Computed values

r2SCAN+rVV10 run on (001)-oriented SrRuO3/P4mm-BaTiO3/SrRuO3 heterostructure with RuO2-terminated electrodes under short-circuit boundary conditions, 25 cation layers, BaO-terminated, cubic perovskite SrRuO3 strained to match the film, abrupt interfaces, single domain (remark: not checked against measurements) finished: minimum in-plane principal strain applied to the electrode to match the film (positive for tension) = 1.2 %, upper principal value of the electrode's lattice-mismatch strain when fitted to the film (positive if stretched) = 1.2 %
rev-vdW-DF2 run on the reaction MoF* → Mo* + F* on Si-terminated hexagonal MoSi2(10-11) (remark: the saddle has no imaginary mode on a rigid slab; an earlier saddle may be higher) finished: d(Mo–F) at the transition state for the bond being cleaved = 3.62 angstrom, net Bader charge of the adsorbate at the transition state = -0.82 e, ZPE correction to the forward barrier = -0.01 eV